{"compound": "LiMn3S4F2", "space_group": "P-3m1, No. 164", "system": "Se at the S position (3-fold site), substituted fraction x = 1/12", "method": "mBEEF", "remark": "doubtful: it includes the strain energy of another functional's geometry", "energy of substitution [eV]": 0.20}
{"compound": "MgPd2Cu", "space_group": "P4/mmm", "system": "neutral C interstitial, 32-atom cell", "method": "r2SCAN meta-GGA", "maximum host-atom displacement Δr_max [Å]": 0.257}
{"compound": "Pb3O4", "space_group": "Pbam, No. 55", "system": "Pt at the Pb position (site 2 of 2), substituted fraction x = 1/12", "method": "HSE06 hybrid DFT", "energy of substitution [eV]": 2.00}
{"compound": "MgMnPd6", "space_group": "I4mm, No. 107", "system": "(100)-oriented surface, film 5.8 angstroms in thickness", "method": "PET-OMat-S (machine-learned potential)", "E_surf [J m⁻²]": 1.46}
{"compound": "SrAgIn2", "space_group": "R-3m, No. 166", "system": "(11-20)-oriented surface, film 7.0 angstroms in thickness", "method": "HSE06 hybrid DFT", "calculated energy gap [eV]": 0.00}
{"compound": "ordered Sn0.25Si0.25Ge0.5", "space_group": "Pm, No. 6", "system": "neutral vacancy on the Sn sublattice (next to 3 Ge and 1 Sn), 32 atoms/cell", "method": "GGA-PBEsol", "calculated occupied-unoccupied gap [eV]": 0.000}
{"compound": "1T-ZrTe2", "space_group": "P-3m1, No. 164", "system": "Cu at the Zr position, substituted fraction x = 1/9", "method": "optB86b-vdW", "N(E) within ~0.4 eV of E_F [states/eV per atom]": 0.400}
{"compound": "CuAl7", "space_group": "Cm, No. 8", "system": "In at the Al position (next to 8 Al and 4 Cu), substituted fraction x = 1/42", "method": "DFT-LDA", "remark": "doubtful: it includes the strain energy of another functional's geometry", "energy of substitution [eV]": 0.63}
{"compound": "Rh2Co5Ni", "space_group": "R3m, No. 160", "system": "(11-20)-oriented surface, film 3.8 angstroms in thickness", "method": "r2SCAN meta-GGA", "remark": "doubtful: it includes the strain energy of another functional's geometry", "E_surf [J m⁻²]": 2.40}
{"compound": "ScPS4", "system": "Ti at the Sc position in a sheet, substituted fraction x = 1/6", "method": "GGA-PBEsol", "electron affinity [eV]": 4.63}
{"compound": "Ag8Cu", "system": "(001)-oriented slab, thickness ≈ 11 Å, indexed as {311} in the underlying cubic cell, Zn substituted for the outermost Ag", "method": "GGA-PBEsol", "mean nearest-neighbor separation [Å]": 2.671, "vertical distance between the top and bottom atoms [Å]": 8.747, "substituent–host NN distance in the slab [Å]": 2.647}
{"compound": "infinite-layer SrCuO2", "space_group": "P4/mmm, No. 123", "method": "r2SCAN+D4+SOC", "N(E) within ~0.4 eV of E_F [states/eV per atom]": 0.179}
{"compound": "Bi2PbSnO6", "space_group": "R3, No. 146", "method": "DD-RSH-CAM", "calculated energy gap [eV]": 3.63}
{"compound": "In3GaPSb3", "space_group": "R3m", "system": "Te substituting for P, 1 in 4", "method": "HSE06 hybrid DFT", "N(E) within ~0.4 eV of E_F [states/eV per atom]": 0.119}
{"compound": "ordered Ga0.5Al0.5P0.75Sb0.25", "space_group": "P3m1, No. 156", "method": "HSE06 hybrid DFT", "formation energy from the elements [eV per atom]": -0.48}
{"compound": "SrCuAs", "space_group": "P63/mmc, No. 194", "method": "MGGAC", "calculated energy gap [eV]": 0.26}
{"compound": "Na2SrSnI6", "space_group": "R3", "system": "Te substituting for I (site 1 of 2), 1 in 18", "method": "HISS", "calculated largest energy gap near the Fermi level [eV]": 2.560, "calculated occupied-unoccupied gap [eV]": 1.016, "total magnetic moment per cell [μ_B]": 1, "maximum atom-resolved spin moment [μ_B]": 0.334}
{"compound": "ordered IrAl0.5In0.5O4", "space_group": "P-1, No. 2", "method": "mBEEF", "formation energy from the elements [eV per atom]": -1.46}
{"compound": "LaPt2ZnSi", "space_group": "P4/nmm, No. 129", "system": "(100)-oriented surface, film 6.3 angstroms in thickness", "method": "HSE06 hybrid DFT", "E_vac − E_F [eV]": 3.73}
{"compound": "In2GaAl3N6", "space_group": "Pm, No. 6", "system": "Si at the N position (site 2 of 6), doped with 16.7% silicon", "method": "MGGAC", "remark": "doubtful", "total magnetic moment per cell [μ_B]": 0.243, "maximum atom-resolved spin moment [μ_B]": 0.070}
{"compound": "Ba4PBiO", "space_group": "I4mm, No. 107", "system": "(100)-oriented surface, film 10.2 angstroms in thickness", "method": "GGA-PBEsol", "E_surf [J m⁻²]": 0.46}
{"compound": "Ag5InSn", "space_group": "P4/mmm, No. 123", "method": "r2SCAN meta-GGA", "N(E) within ~0.4 eV of E_F [states/eV per atom]": 0.361}
{"compound": "ordered BaSi0.75Ge0.25N2", "space_group": "P-4, No. 81", "method": "r2SCAN meta-GGA", "strong-absorption edge at α = 10 × 10⁴ cm⁻¹ [eV]": 3.358, "power reflection coefficient at 589 nm [%]": 18.27, "refractive index at a wavelength of 589 nm": 2.493, "Im(ñ) at 589 nm": 0.000, "refractive index at a wavelength of 193 nm": 2.527, "Im(ñ) at 193 nm": 1.381}
{"compound": "ThPtAl", "space_group": "P31m, No. 157", "system": "neutral vacancy on the Pt sublattice (6-fold site), 54-atom supercell, referenced to the pure elements", "method": "r2SCAN+SOC", "remark": "doubtful: it includes the strain energy of another functional's geometry", "defect formation energy [eV]": 4.53}